First-principles data

Q: What does HSE06 give for an O vacancy near the interface of HfSiO4 on Si(001) (2.9 Å into the amorphous HfSiO4 from interface 2, the lower (001) face of Si against HfSiO4, at a site bonded to 3 Hf) (remark: one site in one model; includes a wider rearrangement of the stack; not converged with the cell's size; a lower structure may be missing; this method missed its lab check; includes rebonding)?
A: The mass-weighted displacement ΔQ between the charge states (+2/0) is 20.1 amu^½ Å.

Q: What does DD-r2SCAN give for a chromium-for-lanthanum substitution in hexagonal lanthanum sesquioxide (total magnetic moment 4 μB for q = -1 and 5 μB for q = -2, metastable configuration at q = -1) (remark: one charge is never the lowest (negative U); the spin is unsure)?
A: The mass-weighted displacement ΔQ between the charge states (-1/-2) is 3.77 amu^½ Å and the largest displacement of an atom between the charge states (-1/-2) is 0.37 Å.

Task: estimate the r2SCAN result for the complex formed by a sulfur-for-oxygen substitution and an oxygen vacancy in beta-gallium sesquioxide [#12] (at O sites with 3 Ga neighbors (average 1.91 Å) and 3 Ga neighbors (average 1.87 Å), spin moment 1 μB in the +1 charge state and 0 μB in the 0 charge state, with the +1 charge state in a metastable structure) (remark: one charge is never the lowest (negative U)).
Answer: mass-weighted displacement ΔQ between the charge states (+1/0) 3.30 amu^½ Å and largest displacement of an atom between the charge states (+1/0) 0.26 Å

Task: estimate the DD-r2SCAN result for a vanadium-for-tin substitution in rutile tin(IV) oxide (total magnetic moment 1 μB for q = 0 and 2 μB for q = -1).
Answer: mass-weighted displacement ΔQ between the charge states (0/-1) 1.08 amu^½ Å and largest displacement of an atom between the charge states (0/-1) 0.09 Å

Task: estimate the r2SCAN result for a copper-for-silicon substitution in 3C-carborundum (total magnetic moment 2 μB for q = -1 and 1 μB for q = -2) (remark: the spin is unsure).
Answer: mass-weighted displacement ΔQ between the charge states (-1/-2) 0.75 amu^½ Å and largest displacement of an atom between the charge states (-1/-2) 0.06 Å

Task: estimate the r2SCAN result for the complex formed by an interstitial hydrogen atom and an interstitial oxygen atom in zinc-blende Si0.5Ge0.5 (alloy with ordered site occupancy, spin-only moment 0 μ_B at charge state +1, 1 μ_B at charge state 0, higher-energy metastable configuration at charge state 0) (remark: one charge is never the lowest (negative U); one charge would lose its carrier to a band; depends on the cell's size).
Answer: mass-weighted displacement ΔQ between the charge states (+1/0) 0.63 amu^½ Å and largest displacement of an atom between the charge states (+1/0) 0.04 Å

Task: estimate the DD-r2SCAN result for a gold-for-titanium substitution in rutile titanium(IV) oxide [#136] (net spin moment of 1 μB for the 0 charge state and 0 μB for the -1, metastable (not ground-state) structure at 0 and -1) (remark: one charge is never the lowest (negative U); depends on the cell's size; a lower state was found).
Answer: mass-weighted displacement ΔQ between the charge states (0/-1) 1.45 amu^½ Å and largest displacement of an atom between the charge states (0/-1) 0.13 Å

Q: What does r2SCAN give for the complex formed by a silver-for-zinc substitution and a zinc vacancy in zinc monoxide (total magnetic moment 1 μB for q = -2 and 0 μB for q = -3) (remark: the pair isn't bound at some charges; one charge would lose its carrier to a band)?
A: The mass-weighted displacement ΔQ between the charge states (-2/-3) is 5.09 amu^½ Å and the largest displacement of an atom between the charge states (-2/-3) is 0.52 Å.